DFT results

According to r²SCAN, HfZrMoO6 [P1] has a largest local magnetic moment (spin contribution) of 1.094 Bohr magnetons.